[hybrid DFT (HSE06)] AgPb2Au3S4 (P-1): calculated electronic band gap = 1.71 eV
[hybrid DFT (HSE06)] BeF2 (P61): calculated direct gap E_g^dir = 10.38 eV